First-principles data

Pd$_{5}$InP (P4/mmm) | DFT (r2SCAN) | net moment 0.00 μB per atom
Y$_{2}$MgNi$_{2}$ (P4/mbm) | r2SCAN+rVV10 | net moment 0.00 μB per atom
NaSnBi (P6$_{3}$mc) | hybrid DFT (HSE06) | net moment 0.00 μB per atom
HoReB$_{2}$ (Pnma) | DFT (PBE) (remark: 4f moments left out) | net moment 0.00 μB per atom
CaLa2CoO6 (R-3) | r2SCAN+U (remark: the magnetic order is undecided) | net moment 0.10 μB per atom
V2P (Pmmn) | DFT (PBEsol) | net moment 0.00 μB per atom
ordered Ba$_{0.5}$Sr$_{0.5}$Ag (P4/nmm) | r2SCAN+rVV10 | net moment 0.00 μB per atom
Na$_{3}$CrO$_{4}$ (I$\bar{4}$2m) | r2SCAN+U (remark: the magnetic order is undecided) | net moment 0.12 μB per atom
Sr$_{2}$Ru$_{3}$O$_{9}$(OH) (Cm) | DFT (r2SCAN) | net moment 0.19 μB per atom
silver(I) sulfide (Fd$\bar{3}$m) | r2SCAN+rVV10 | net moment 0.00 μB per atom
Cr3Si (Pm-3n) | DFT (r2SCAN) | net moment 0.00 μB per atom
LiAcS$_{2}$ (R$\bar{3}$m) | r2SCAN+rVV10 | net moment 0.00 μB per atom
TiVSi (P4/nmm) | DFT (r2SCAN) | net moment 0.00 μB per atom
Li$_{2}$SrTiO$_{4}$ (Ama2) | DFT (r2SCAN) | net moment 0.00 μB per atom
Sr$_{3}$GaP$_{3}$ (Cmce) | r2SCANh | net moment 0.00 μB per atom
Ni$_{4}$Al$_{3}$Si$_{2}$ (R$\bar{3}$m) | DFT (r2SCAN) | net moment 0.00 μB per atom